Computed values

crystal; symmetry; case; theory; remark; result
MgYSn2; I4/mmm; neutral Mg-on-Sn antisite, 36-atom cell; r²SCAN; -; "average outward movement of the atoms coordinating the defect site -0.026 angstrom; max. displacement of host atoms 0.119 angstrom"
TiW2SiC4; P3m1, trigonal; -; r²SCAN; -; enthalpy of formation 0.12 eV atom⁻¹
Al6AsSb5(100) surface; C2, monoclinic; 6.4 Å film; mBEEF; doubtful: it includes the strain energy of another functional's geometry; surface energy per unit area 0.71 J/m^2
AlAgSr2(100) surface; P2_1/m, monoclinic; 11.9 Å film; GGA-PBEsol; -; work function Φ 2.89 eV